DFT results

wolframite-type manganese(II) molybdate by r2SCAN+U => computed energy gap E_g of the lithium-filled host 1.45 eV
MnF₄ (manganese(IV) fluoride) (P4̄2₁m), element: Li by r2SCAN+U => computed energy gap E_g of the lithium-filled host 1.67 eV
CdFeF₆ (C2), element: Li by r2SCAN+U => computed energy gap E_g of the lithium-filled host 3.86 eV
MgCrO₄ (magnesium chromate(VI)) (Cmcm), element: Li by r2SCAN+U => computed energy gap E_g of the lithium-filled host 0.77 eV
CuCrO₄ (copper chromate) (I4̄), element: Li by r2SCAN meta-GGA => computed energy gap E_g of the lithium-filled host 0.80 eV